When CoAu₇Bi₄Sb₁₂ in R3̄ is calculated with DFT-r2SCAN, the modulus of rigidity (G) is 31 GPa and the E-modulus is 81 GPa. We ran DD-r²SCANH with spin-orbit coupling on Cu₂SiO₃ in Cmc2₁ and found that its smallest vertical gap relative to the band gap Eg, both from DD-r2SCANH is 0.03 eV. We ran DFT-r2SCAN on the LuScTi₄Ni₈Pd₁₀(112) surface in P4mm (non-spin-polarized) and found that its surface energy γ is 2.12 J/m2. We ran DFT-r2SCAN on ZnV2O4(OH)2 in Pnma and found that its E_form is -2.02 eV atom⁻¹. We ran DFT-r2SCAN on a neutral Al monovacancy (V_Al) in Lu₃Al₃Ti₂O₁₂ in Ia3̄d and found that its total magnetic moment difference (cell with one vacancy minus perfect cell) is -1 μB. We ran DFT-r2SCAN on Ba2AgO(PO4) in Pbcm and found that its calculated energy band gap is 2.41 eV. When lutetium hafnate (Lu₂Hf₂O₇) in C2/m is calculated with DFT-r2SCAN, the calculated energy band gap is 4.60 eV. When Ga₁₄RhSiN₁₆ in Cm is calculated with DFT-r2SCAN, the mean atomic volume is 11.4 Å³/atom.